Computed values

* the gas-phase dissociation SeH(vinyl)⁺ → SeH⁺ + C2H3: ωB97M-V//ωB97X-D3(BJ) (remark: not checked against measurements) dissociation energy at 0 K 4.30 eV
* monoclinic (P21/c) HfO2 with Co on 3.12% of the cation sites and compensating vacancies on 1.56% of the O sites, stress-free, one quasi-random Hf31CoO63 cell: hybrid DFT (HSE06) (remark: not checked against measurements) calculated energy band gap (counting any defect levels) 4.68 eV
* decomposition of adsorbed SiH3OC(CH3)(CHC(CH3)(O)) to adsorbed SiH2OC(CH3)(CHC(CH3)(O)) and adsorbed H on the Ru/Si-terminated (110) face of RuSi in the CsCl structure: harmonic transition-state theory on r²SCAN+rVV10//rev-vdW-DF2 (remark: the same calculation in rev-vdW-DF2 missed its lab check on barriers; it probably has a faster way to split) 300 °C reverse rate constant per site at unit coverages, log10(k/s⁻¹) 9.8, log10 of the reaction probability per gas-surface collision at 300 °C 0.0
* InGaZnO4 (space group P2/m, No. 10), selenium dopant on an oxygen site (Se_O), Ga and Zn ordered in rows, charge +4, on the O site with 1 Ga at 1.94 Å and 3 In at 2.21 to 2.23 Å: DFT (r2SCAN) (remark: such values missed their lab check) O 1s binding energy shift from the defect-free crystal in the initial-state approximation, for one atom 3.1 Å from the defect centre (highest value of 3 site types at this distance) 1.42 eV, O 1s initial-state CLS (binding-energy scale, perfect-crystal reference) of one atom at a distance of 3.3 Å from the defect centre 1.43 eV, O 1s initial-state CLS (binding-energy scale, perfect-crystal reference) of one atom at a distance of 3.4 Å from the defect centre 1.43 eV, O 1s initial-state CLS (binding-energy scale, perfect-crystal reference) of one atom at a distance of 4.2 Å from the defect centre 2.09 eV, O 1s initial-state CLS (binding-energy scale, perfect-crystal reference) of one atom at a distance of 4.7 Å from the defect centre 1.67 eV
* splitting of Si(OSiH3)3-OH (model cluster for SiO2) at its Si–O bond by aqueous HF with two etchant molecules taking part, 3 further explicit waters, etchant at 1 mol/L, its parts already together, associative path: PBE0-D3(BJ)/SMD//B3LYP-D4 (remark: this method missed its lab check) Gibbs energy ΔG of the post-reactive complex relative to the reactants at infinite separation (25 °C) 17.2 kJ/mol
* the reaction cyclo[C(CHCH2)CCCHCH]* → cyclo[C(CHCH)CCCHCH]* + H* on Si-terminated NiSi2(111): harmonic transition-state theory on optB88-vdW//rev-vdW-DF2 (remark: the same calculation in rev-vdW-DF2 missed its lab check on barriers) 200 °C forward rate constant, log10(k/s⁻¹) 2.4, 300 °C forward rate constant, log10(k/s⁻¹) 4.4, 400 °C forward rate constant, log10(k/s⁻¹) 5.8, 300 °C reverse rate constant per site at unit coverages, log10(k/s⁻¹) 4.2
* F-terminated Si(100)-(2×1), one F per dimer atom, etch step (*Si)2(*SiF)Si• + CH3F(g) → (*Si)2(*SiF)SiF + CH3(g) (the dangling bond taking F from CH3F), 1.18 nm² cell: r²SCAN+rVV10 new Si–F bond length in the product 1.60 Å
* amorphous In-Ga-Zn oxide (In:Ga:Zn = 1:1:4), O atom (bonded to 4 Zn; 2.98 Å from the defect) at interstitial H (charge +1; as a hydroxyl; nearest metals Zn at 2.4 Å, Zn at 2.4 Å, Zn at 2.5 Å, Zn at 2.7 Å and Zn at 2.8 Å): LAK on r²SCAN geometries (remark: such values missed their lab check; a learned potential made the glass) NQCC C_Q for ¹⁷O 1.47 MHz